Nb₂NiS₄Se₂ (space group C2/m) by HSE06 hybrid DFT -> calculated band-gap energy 0.09 eV
LaMnRuGe2 (space group I-4m2) by HSE06 hybrid DFT -> calculated band-gap energy 0.00 eV